Computed values

When C15b HfNi5 (uniaxially strained by +3% along [110]) is calculated with GGA-PBE, the density is 10.40 g/cm³, the mean distance to the nearest neighbour is 2.473 Å, the shortest distance from Ni to its first shell of neighbours is 2.338 Å, the longest distance from Ni to its first shell of neighbours is 2.938 Å and the mean transverse strain is -0.837 %.

When H2CdSnO4 in Pm is calculated with GGA-PBEsol, the density is 6.151 g/cm³, the mean distance to the nearest neighbour is 1.425 Å, the lattice constant a is 4.625 Å, the lattice constant b is 3.257 Å, the lattice constant c is 5.329 Å and the β of the conventional cell is 92.40 °.

We ran GGA-PBEsol on TaSbO5 in Pm and found that its density is 6.609 g/cm³, its mean distance to the nearest neighbour is 1.920 Å, its lattice constant a is 3.862 Å, its lattice constant b is 3.826 Å, its lattice constant c is 6.738 Å and its β of the conventional cell is 105.0 °.

When Co2FeCd in Fm-3m is calculated with GGA-PBE, the density is 8.948 g/cm³, the mean distance to the nearest neighbour is 2.584 Å, the lattice constant a is 5.966 Å and the mean distance from the Cd site to its 8 nearest neighbours is 2.584 Å.

We ran GGA-PBE on RuPt2 in P-3m1 and found that its density is 18.14 g/cm³, its mean distance to the nearest neighbour is 2.717 Å, its lattice constant a is 2.768 Å, its lattice constant c is 6.777 Å and its mean distance from the Pt site to its 12 nearest neighbours is 2.780 Å.

We ran GGA-PBEsol on RbZrFeAs2 in I-4m2 (spins antiparallel between neighbouring (110) planes) and found that its density is 5.066 g/cm³ and its mean distance to the nearest neighbour is 2.779 Å.

When cubic perovskite KSnI3 in Pm-3m is calculated with r²SCAN, the density is 3.723 g/cm³, the mean distance to the nearest neighbour is 3.366 Å, the lattice constant a is 6.216 Å and the mean distance from the K site to its 12 nearest neighbours is 4.395 Å.

When TaNb3C4 in Pmm2 is calculated with GGA-PBEsol, the density is 9.364 g/cm³, the mean distance to the nearest neighbour is 2.210 Å, the lattice constant a is 3.120 Å, the lattice constant b is 10.67 Å, the lattice constant c is 5.408 Å and the mean distance from the C site to its 6 nearest neighbours is 2.244 Å.